{"compound": "surface reaction AlH(CH3)2Cl* + Cu* → Al(CH3)2Cl* + CuH* on θ-CuAl2(101) with a mixed Al/Cu surface termination", "method": "r²SCAN+rVV10//rev-vdW-DF2", "remark": "the same calculation in rev-vdW-DF2 missed its lab check; a bond is so stretched that an adsorbate may be little more than its pieces; the saddle has no imaginary mode on a rigid slab", "activation barrier from the separately adsorbed reactants [eV]": 0.53}
{"compound": "SiH3CH3* → CH3* + SiH3* on CoSi2(111) with Si termination and a CH2CHCH2 precoverage of 6.3 per nm²", "system": "supercell area of 1.12 nm²", "method": "RPBE//rev-vdW-DF2", "remark": "the surface itself rearranges; the layer rearranges into a higher form than its reference, and a lower one may exist; the barrier may be too high, as the path starts above the reactants' lowest state; a structure isn't fully relaxed; the search may have missed a lower arrangement of the layer; the barrier may be too low, as DFT didn't follow the whole path", "reverse activation barrier from the separately adsorbed products [eV]": 2.74}
{"compound": "SiO2(101) (α-cristobalite, 4.9 single silanols/nm²)", "system": "reaction O-Si(SiCl3)Cl2* + glycol → O-Si(SiCl3)Cl(OCH2CH2OH)* + HCl (co-reactant's ligand exchange; following O-H* + Si2Cl6 → O-Si(SiCl3)Cl2* + HCl; the grafted Si is bonded to one O of the surface; SiCl3 = trichlorosilyl), cell area 1.63 nm²", "method": "r²SCAN+rVV10", "remark": "so low a frequency is only rough", "lower bound on the transition state's imaginary frequency [cm-1]": 57}
{"compound": "amorphous GaZnO_x (Ga/Zn = 5/1)", "system": "O atom (bonded to 3 Ga; 3.54 Å from the defect) at interstitial H (charge -1; as H on metal; nearest metals Ga at 1.6 Å, Ga at 1.7 Å, Ga at 2.8 Å, Ga at 3.0 Å and Ga at 3.1 Å)", "method": "HSE06 on r²SCAN geometries", "remark": "such values missed their lab check; a learned potential made the glass; usually not the lowest form at this charge", "quadrupole coupling C_Q of ¹⁷O [MHz]": 5.82}
{"compound": "Ga and Y co-doped wurtzite AlN (16.7% and 16.7% of cation sites, respectively)", "system": "no applied stress, one quasirandom Al32Ga8Y8N48 supercell, lowest-energy route found for polarity inversion of 48 f.u., path unconstrained", "method": "r2SCAN", "remark": "not checked against measurements", "switching barrier [meV per formula unit]": 66.2}
{"compound": "amorphous In-Ga-Zn oxide (In:Ga:Zn = 5:1:3)", "system": "O atom (bonded to 1 Ga and 3 Zn; 2.88 Å from the defect) at an O vacancy (charge +2; the missing O was bonded to 2 In and 2 Zn; nearest metals In at 2.1 Å, Zn at 2.4 Å, In at 2.6 Å, Zn at 2.8 Å and Zn at 2.8 Å)", "method": "LAK on r²SCAN geometries", "remark": "such values missed their lab check; a learned potential made the glass; includes a lasting rearrangement of the glass", "quadrupole coupling C_Q of ¹⁷O [MHz]": -1.29}
{"compound": "Si2Cl6 adsorbed on Ni-terminated δ-Ni2Si(100) (axes b < a < c) precovered with 3.8 CO per nm²", "system": "supercell area of 1.05 nm²", "method": "RPBE//rev-vdW-DF2", "remark": "the same calculation in rev-vdW-DF2 missed its lab check on clean surfaces; it binds differently on the clean surface", "change in adsorption energy from the clean surface (positive if weaker) [eV]": 0.15}
{"compound": "an N vacancy near the interface of Si3N4 on the polar faces of GaN", "system": "5.1 Å into the amorphous Si3N4 from interface 1, the Ga face, (0001), of GaN against Si3N4", "method": "HSE06", "remark": "one site in one model; a metastable level; the glass itself may hold the carrier; includes a wider rearrangement of the stack; the carrier is trapped on other atoms nearby; this method missed its lab check", "transition level above valence band of GaN (+2/+1) [eV]": 0.61}